DFT results

| crystal | space group | functional | result |
|---|---|---|---|
| PtSbTe | P2₁3, #198 | r²SCAN+rVV10 | ρ_calc 10.35 g/cm3; energy relative to the most stable decomposition products 48 meV/atom; cohesive energy per atom 4.20 eV per atom; Fermi-level density of states 0.43 per eV per atom |
| IrFe₃Sc₂ | P6₃/mmc, #194 | r²SCAN | ρ_calc 8.19 g/cm3; energy relative to the most stable decomposition products 40 meV/atom; cohesive energy per atom 5.30 eV per atom; Fermi-level density of states 0.55 per eV per atom |
| Sn₆CoGd₂ | Cmmm, #65 | r²SCAN | ρ_calc 8.19 g/cm3; energy relative to the most stable decomposition products 15 meV/atom; cohesive energy per atom 3.99 eV per atom; Fermi-level density of states 0.43 per eV per atom |
| Ni₂CaGeAs | I4mm, #107 | r²SCAN | ρ_calc 6.24 g/cm3; energy relative to the most stable decomposition products 12 meV/atom; cohesive energy per atom 4.28 eV per atom; Fermi-level density of states 0.61 per eV per atom |
| BeHo₆S₅ | C2/m, #12 | r²SCAN | ρ_calc 7.66 g/cm3; Fermi-level density of states 0.29 per eV per atom |
| NiBaGe | Pnma, #62 | r²SCAN+rVV10 | ρ_calc 6.02 g/cm3; energy relative to the most stable decomposition products -36 meV/atom; cohesive energy per atom 4.28 eV per atom; Fermi-level density of states 0.62 per eV per atom |
| Mn3Co | Cmcm | r²SCAN | ρ_calc 7.21 g/cm3; energy relative to the most stable decomposition products 64 meV/atom; cohesive energy per atom 3.71 eV per atom; Fermi-level density of states 0.46 per eV per atom |
| ZrSc₃O | C2/m, #12 | r²SCAN | ρ_calc 4.26 g/cm3; energy relative to the most stable decomposition products 66 meV/atom; cohesive energy per atom 5.35 eV per atom; Fermi-level density of states 0.82 per eV per atom |
| Cu₂SrAs₂ | I4/mmm, #139 | r²SCAN | ρ_calc 6.38 g/cm3; energy relative to the most stable decomposition products 11 meV/atom; cohesive energy per atom 3.66 eV per atom; Fermi-level density of states 0.35 per eV per atom |
| ZnTiN2 | P3m1 | r²SCAN | ρ_calc 5.54 g/cm3; energy relative to the most stable decomposition products 44 meV/atom; cohesive energy per atom 4.95 eV per atom |
| Ga₂Sc₅Sb₂ | Cmce, #64 | r²SCAN | ρ_calc 5.05 g/cm3; energy relative to the most stable decomposition products -30 meV/atom; cohesive energy per atom 4.34 eV per atom; Fermi-level density of states 0.40 per eV per atom |
| Bi₂LaCs₃O₆ | P3̄m1, #164 | r²SCAN+rVV10 | ρ_calc 6.20 g/cm3; energy relative to the most stable decomposition products -27 meV/atom; cohesive energy per atom 4.41 eV per atom |